Simulation summary

tetragonal barium indium oxide Ba$_{3}$In$_{2}$O$_{6}$ (I4/mmm, tetragonal) by SCAN0 → onset of strong absorption (10 per μm) 3.857 eV, refractive index at 589 nm 1.945, extinction coefficient at 589 nm 0.000, refractive index at 193 nm 2.186, extinction coefficient at 193 nm 0.371
orthorhombic lead tin titanium oxide Pb$_{2}$SnTi$_{3}$O$_{9}$ (Cmmm, orthorhombic) by mTASK → onset of strong absorption (10 per μm) 3.618 eV, reflectance at 589 nm 20.68 %, refractive index at 589 nm 2.668, extinction coefficient at 589 nm 0.000, refractive index at 193 nm 2.428, extinction coefficient at 193 nm 1.563
Ag4C4N4Te3S (Pm), +4.5% biaxial strain in the (001) plane by evGW0@r²SCAN → onset of strong absorption (10 per μm) 3.732 eV, reflectance at 589 nm 12.07 %, refractive index at 589 nm 2.065, refractive index at 193 nm 1.838, extinction coefficient at 193 nm 1.582
cubic lithium nitride (Pm-3m, cubic) by r2SCAN → onset of strong absorption (10 per μm) 2.706 eV, reflectance at 589 nm 21.08 %, refractive index at 589 nm 2.691, extinction coefficient at 589 nm 0.125, refractive index at 193 nm 0.774, extinction coefficient at 193 nm 1.247 [expt.: Li3N (P6/mmm): refractive index = 2.12 (at 589 nm)]
rhombohedral calcium rhenium fluoride CaReF$_{6}$ (R-3, rhombohedral) by B1WC → onset of strong absorption (10 per μm) 7.613 eV, reflectance at 589 nm 3.304 %, refractive index at 589 nm 1.444, extinction coefficient at 589 nm 0.000, refractive index at 193 nm 1.590, extinction coefficient at 193 nm 0.002
rhombohedral scandium lead zirconium oxide Sc$_{2}$PbZrO$_{6}$ (R3, rhombohedral) by HSE06 → onset of strong absorption (10 per μm) 4.785 eV, reflectance at 589 nm 14.57 %, refractive index at 589 nm 2.235, extinction coefficient at 589 nm 0.000, refractive index at 193 nm 2.979, extinction coefficient at 193 nm 1.184
Cs2NaSbF6 (Fm-3m) by PBEsol → onset of strong absorption (10 per μm) 4.318 eV, reflectance at 589 nm 7.604 %, refractive index at 589 nm 1.762, extinction coefficient at 589 nm 0.000, refractive index at 193 nm 1.781, extinction coefficient at 193 nm 0.002
tetragonal yttrium silver selenide Y$_{5}$AgSe$_{8}$ (I-4, tetragonal), +3.38% shear strain between [001] and [100] by r2SCAN → onset of strong absorption (10 per μm) 2.563 eV, reflectance at 589 nm 31.27 %, refractive index at 589 nm 3.536, extinction coefficient at 589 nm 0.061, refractive index at 193 nm 1.869, extinction coefficient at 193 nm 1.931
Sc3InO6 (R3), on the lattice of Sc3VO6 by PBEsol → onset of strong absorption (10 per μm) 4.763 eV, reflectance at 589 nm 14.93 %, refractive index at 589 nm 2.259, extinction coefficient at 589 nm 0.000, refractive index at 193 nm 2.527, extinction coefficient at 193 nm 1.337
orthorhombic B$_{4}$BiAsSb$_{2}$ (Amm2, orthorhombic), -0.8% biaxial strain in the (001) plane by r2SCAN → onset of strong absorption (10 per μm) 2.702 eV, reflectance at 589 nm 34.23 %, refractive index at 589 nm 3.819, extinction coefficient at 589 nm 0.078, refractive index at 193 nm 1.869, extinction coefficient at 193 nm 3.243
cubic antiperovskite Ca3GeO (Pm-3m), at 4 GPa by r2SCAN → onset of strong absorption (10 per μm) 1.090 eV, reflectance at 589 nm 33.63 %, refractive index at 589 nm 3.241, extinction coefficient at 589 nm 1.244, refractive index at 193 nm 1.134
monoclinic Al$_{3}$BNP$_{3}$ (Cm, monoclinic) by HSE06 → onset of strong absorption (10 per μm) 3.131 eV, reflectance at 589 nm 26.31 %, refractive index at 589 nm 3.105, extinction coefficient at 589 nm 0.061, refractive index at 193 nm 2.580, extinction coefficient at 193 nm 2.781
hexagonal Ga$_{2}$Al$_{3}$B$_{3}$N$_{8}$ (P-6m2, hexagonal) by rev-vdW-DF2 → onset of strong absorption (10 per μm) 3.013 eV, reflectance at 589 nm 17.66 %, refractive index at 589 nm 2.447, extinction coefficient at 589 nm 0.065, refractive index at 193 nm 1.533, extinction coefficient at 193 nm 1.152
cubic beryllium cadmium mercury selenide Be$_{6}$CdHgSe$_{8}$ (F-43m, cubic), on the lattice of Be6CdHgS8 by PBEsol → onset of strong absorption (10 per μm) 3.019 eV, reflectance at 589 nm 26.64 %, refractive index at 589 nm 3.131, extinction coefficient at 589 nm 0.076, refractive index at 193 nm 2.803, extinction coefficient at 193 nm 2.629
tetragonal silver thiogallate, +3.6% biaxial strain in the (100) plane by r2SCAN → onset of strong absorption (10 per μm) 2.812 eV, reflectance at 589 nm 22.30 %, refractive index at 589 nm 2.780, refractive index at 193 nm 2.468, extinction coefficient at 193 nm 1.536 [expt.: unstrained AgGaS2 (chalcopyrite, I-42d): refractive index = 2.4]
tetragonal Yb$_{4}$Sb$_{2}$O (I4/mmm, tetragonal) by PBE0 → onset of strong absorption (10 per μm) 2.605 eV, reflectance at 589 nm 25.57 %, refractive index at 589 nm 3.046, extinction coefficient at 589 nm 0.007, refractive index at 193 nm 1.821, extinction coefficient at 193 nm 1.989
monoclinic InGaB$_{2}$As$_{4}$ (Cm, monoclinic), at 10 GPa by r²SCAN-L → onset of strong absorption (10 per μm) 2.381 eV, reflectance at 589 nm 36.24 %, refractive index at 589 nm 4.011, extinction coefficient at 589 nm 0.231, refractive index at 193 nm 1.607, extinction coefficient at 193 nm 2.979
monoclinic TiSeS$_{4}$ (P2/m, monoclinic), -1.2% biaxial strain in the (100) plane by HSE06+D3 → onset of strong absorption (10 per μm) 1.557 eV, reflectance at 589 nm 50.71 %, refractive index at 589 nm 4.023, extinction coefficient at 589 nm 2.723, refractive index at 193 nm 1.416, extinction coefficient at 193 nm 2.606
orthorhombic bismuth lead oxide Bi$_{2}$PbO$_{5}$ (Cmc2$_{1}$, orthorhombic), on the lattice of Bi2GeO5 by r2SCAN → onset of strong absorption (10 per μm) 2.254 eV, reflectance at 589 nm 25.04 %, refractive index at 589 nm 2.981, extinction coefficient at 589 nm 0.244, refractive index at 193 nm 2.514, extinction coefficient at 193 nm 1.424
orthorhombic Rb$_{2}$LiAgBr$_{2}$Cl$_{2}$ (Pmm2, orthorhombic) by CAM-B3LYP → onset of strong absorption (10 per μm) 8.034 eV, reflectance at 589 nm 5.510 %, refractive index at 589 nm 1.613, extinction coefficient at 589 nm 0.000, refractive index at 193 nm 1.771, extinction coefficient at 193 nm 0.000
tetragonal AgBGeSe$_{4}$ (I-4, tetragonal) by PBEsol → onset of strong absorption (10 per μm) 1.683 eV, reflectance at 589 nm 39.32 %, refractive index at 589 nm 3.823, extinction coefficient at 589 nm 1.392, refractive index at 193 nm 1.744, extinction coefficient at 193 nm 1.908
orthorhombic B$_{6}$NP$_{5}$ (Pmm2, orthorhombic) by TASK → onset of strong absorption (10 per μm) 3.854 eV, reflectance at 589 nm 25.25 %, refractive index at 589 nm 3.020, extinction coefficient at 589 nm 0.026, refractive index at 193 nm 4.394, extinction coefficient at 193 nm 1.871
orthorhombic indium tungsten nitride InWN$_{3}$ (Pmc2$_{1}$, orthorhombic), +1% biaxial strain in the (001) plane by AK13 → onset of strong absorption (10 per μm) 2.253 eV, reflectance at 589 nm 35.38 %, refractive index at 589 nm 3.901, extinction coefficient at 589 nm 0.358, refractive index at 193 nm 2.101, extinction coefficient at 193 nm 1.676
monoclinic HfZrTiSnS$_{8}$ (P2/m, monoclinic) by SOGGA11 → onset of strong absorption (10 per μm) 1.589 eV, reflectance at 589 nm 37.73 %, refractive index at 589 nm 3.440, extinction coefficient at 589 nm 1.544, refractive index at 193 nm 2.204, extinction coefficient at 193 nm 1.951
monoclinic Cd$_{5}$Be$_{3}$S$_{7}$Te (Cm, monoclinic) by GW (G0W0 from r²SCAN) → onset of strong absorption (10 per μm) 4.039 eV, reflectance at 589 nm 17.32 %, refractive index at 589 nm 2.426, extinction coefficient at 589 nm 0.000, refractive index at 193 nm 2.591, extinction coefficient at 193 nm 1.458
rhombohedral MgB$_{2}$GeO$_{6}$ (R-3, rhombohedral) by PBEsol → onset of strong absorption (10 per μm) 5.587 eV, reflectance at 589 nm 9.424 %, refractive index at 589 nm 1.886, extinction coefficient at 589 nm 0.000, refractive index at 193 nm 2.245, extinction coefficient at 193 nm 0.418
monoclinic Be$_{2}$Si$_{2}$PAs$_{3}$ (C2, monoclinic) by PBEsol+D3(BJ) → onset of strong absorption (10 per μm) 2.714 eV, reflectance at 589 nm 35.24 %, refractive index at 589 nm 3.921, extinction coefficient at 589 nm 0.046, refractive index at 193 nm 1.412, extinction coefficient at 193 nm 2.839
rhombohedral manganese zirconium oxide MnZr$_{3}$O$_{8}$ (R-3m, rhombohedral) by HSE06 → onset of strong absorption (10 per μm) 3.764 eV, reflectance at 589 nm 19.31 %, refractive index at 589 nm 2.568, extinction coefficient at 589 nm 0.000, refractive index at 193 nm 2.737, extinction coefficient at 193 nm 1.291
TlAlPo2 (I4/mcm) by HSEsol → onset of strong absorption (10 per μm) 1.763 eV, reflectance at 589 nm 39.51 %, refractive index at 589 nm 4.193, extinction coefficient at 589 nm 0.871, refractive index at 193 nm 1.230, extinction coefficient at 193 nm 2.284
CsKGe2As2 (P3m1) by LAK → onset of strong absorption (10 per μm) 1.839 eV, reflectance at 589 nm 33.33 %, refractive index at 589 nm 3.534, extinction coefficient at 589 nm 0.804, refractive index at 193 nm 1.218, extinction coefficient at 193 nm 1.955
CuAu-ordered copper indium sulfide (P-4m2, tetragonal), -0.5% uniaxial strain along [110] by r2SCAN → onset of strong absorption (10 per μm) 1.936 eV, reflectance at 589 nm 26.18 %, refractive index at 589 nm 2.930, extinction coefficient at 589 nm 0.658, refractive index at 193 nm 2.130, extinction coefficient at 193 nm 2.017 [expt.: unstrained CuInS2 (chalcopyrite, I-42d): refractive index = 2.6]
hexagonal zinc sulphide (P6$_{3}$/mmc, hexagonal) by HSE12 → onset of strong absorption (10 per μm) 4.529 eV, reflectance at 589 nm 13.52 %, refractive index at 589 nm 2.163, extinction coefficient at 589 nm 0.000, refractive index at 193 nm 2.896, extinction coefficient at 193 nm 1.205 [expt.: ZnS (sphalerite, F-43m): refractive index = 2.37 (at 589 nm, mineral)]